YNb3O9 [P21/m] / r2SCAN / calculated density: 5.29 g/cm^3 / ΔE vs. competing phases: 16 meV/atom / cohesive energy E_c: 6.91 eV/atom
YS2 [C2/m, No. 12] / r2SCAN / calculated density: 3.69 g/cm^3 / ΔE vs. competing phases: 3 meV/atom / cohesive energy E_c: 5.34 eV/atom [expt.: YS2 (phase not stated): density = 4.35 g/cm³ (x-ray)]
Gd2Co5B4 [Fmmm, No. 69] / r2SCAN / calculated density: 8.68 g/cm^3 / ΔE vs. competing phases: 21 meV/atom / cohesive energy E_c: 5.53 eV/atom / density of states at the Fermi level: 0.29 per eV per atom
Ca2Zn3Al6 [P-62m, No. 189] / r2SCAN / calculated density: 3.37 g/cm^3 / ΔE vs. competing phases: 25 meV/atom / cohesive energy E_c: 3.01 eV/atom / density of states at the Fermi level: 0.31 per eV per atom
AgCdAlTe3 [Cm, No. 8] / r²SCAN+rVV10 / calculated density: 5.50 g/cm^3 / ΔE vs. competing phases: 20 meV/atom / cohesive energy E_c: 3.04 eV/atom
Ti5Ru [C2/m] / r2SCAN / calculated density: 5.83 g/cm^3 / ΔE vs. competing phases: 11 meV/atom / cohesive energy E_c: 5.23 eV/atom / density of states at the Fermi level: 0.91 per eV per atom
Ta4Mo [I4/m, No. 87] / r2SCAN / calculated density: 15.53 g/cm^3 / ΔE vs. competing phases: 0 meV/atom / cohesive energy E_c: 7.59 eV/atom / density of states at the Fermi level: 1.02 per eV per atom
Tl2Ca3I8 [C2/m, No. 12] / r²SCAN+rVV10 / calculated density: 4.49 g/cm^3 / ΔE vs. competing phases: 40 meV/atom / cohesive energy E_c: 3.22 eV/atom
Ba(BrO3)2 [Fdd2] / r2SCAN / calculated density: 4.00 g/cm^3 / ΔE vs. competing phases: 126 meV/atom / cohesive energy E_c: 3.13 eV/atom
theta-TaN [P-6m2, No. 187] / r2SCAN / calculated density: 15.03 g/cm^3 / ΔE vs. competing phases: 22 meV/atom / cohesive energy E_c: 7.71 eV/atom / density of states at the Fermi level: 0.03 per eV per atom [expt.: TaN (hexagonal, P-62m): cohesive energy = 7.8 eV per atom (atomization enthalpy at 298 K, thermochemical cycle); TaN (phase not stated): density = 13.7 g/cm³ (bulk)]
CsAlCl4 [Pnma, No. 62] / r²SCAN+rVV10 / calculated density: 2.69 g/cm^3 / ΔE vs. competing phases: -53 meV/atom / cohesive energy E_c: 3.76 eV/atom
B2 YS / r2SCAN / calculated density: 5.04 g/cm^3 / ΔE vs. competing phases: 386 meV/atom / cohesive energy E_c: 5.41 eV/atom / density of states at the Fermi level: 0.33 per eV per atom [expt.: YS (Fm-3m): density = 4.83 g/cm³]